{"compound": "In5AlPSb5", "space_group": "P1", "method": "HISS", "theoretical widest gap near the Fermi level [eV]": 0.689, "theoretical gap between filled and empty levels [eV]": 0.689}
{"compound": "rhombohedral RuLaBa2O6", "space_group": "R-3", "system": "F-for-O substitution (FO), 1 of 18 replaced", "method": "HISS", "remark": "not the ground state; doubtful", "theoretical widest gap near the Fermi level [eV]": 1.069}
{"compound": "rhombohedral ordered Ba0.8Sr0.2Te", "space_group": "R-3m", "system": "neutral Sr-on-Ba antisite defect (SrBa) (site 2 of 2), 30 atoms per supercell", "method": "r2SCAN+SOC", "theoretical widest gap near the Fermi level [eV]": 1.764, "theoretical gap between filled and empty levels [eV]": 1.764}
{"compound": "rhombohedral GaIn3Mg2O8", "space_group": "R-3m", "system": "Zn-for-In substitution (ZnIn), 1 of 12 replaced", "method": "CAM-B3LYP", "remark": "doubtful", "theoretical widest gap near the Fermi level [eV]": 3.545}
{"compound": "AgZn2GaSe4", "space_group": "Pm", "system": "Ge substituting for Ga, 1 in 4", "method": "r2SCAN50", "remark": "doubtful", "theoretical widest gap near the Fermi level [eV]": 2.307}
{"compound": "Hf2PtNiSi2", "space_group": "R3m", "method": "r2SCAN+rVV10+SOC", "theoretical widest gap near the Fermi level [eV]": 0.888, "theoretical gap between filled and empty levels [eV]": 0.888}
{"compound": "trigonal FeSrO6I", "space_group": "P312", "method": "DFT-HSE06", "remark": "not the ground state; doubtful: two programs disagree under PBEsol", "theoretical widest gap near the Fermi level [eV]": 3.120}
{"compound": "GeP", "system": "freestanding sheet", "method": "DFT (LDA)", "theoretical widest gap near the Fermi level [eV]": 1.214, "theoretical gap between filled and empty levels [eV]": 1.214}
{"compound": "trigonal SnMg4SiO8", "space_group": "P3m1", "system": "neutral O vacancy (VO) (site 3 of 4), 42 atoms per supercell", "method": "GW (G0W0@r2SCAN)", "theoretical widest gap near the Fermi level [eV]": 4.378, "theoretical gap between filled and empty levels [eV]": 4.378}
{"compound": "Y2Ni2O7", "space_group": "Fd-3m", "system": "neutral O interstitial, 44-atom cell", "method": "DFT-HSE06", "theoretical widest gap near the Fermi level [eV]": 1.586, "theoretical gap between filled and empty levels [eV]": 1.586}
{"compound": "trigonal Sn4TiS10", "space_group": "P-3m1", "system": "neutral Ti self-interstitial (Ti_{i}), 45 atoms per supercell", "method": "HSE06+D3(BJ)", "theoretical widest gap near the Fermi level [eV]": 0.744, "theoretical gap between filled and empty levels [eV]": 0.000}
{"compound": "rhombohedral Ge7S2Se4Te", "space_group": "R3m", "system": "Cl-for-Te substitution (ClTe), 1 of 4 replaced", "method": "DFT-HSE06", "theoretical widest gap near the Fermi level [eV]": 0.537, "theoretical gap between filled and empty levels [eV]": 0.000}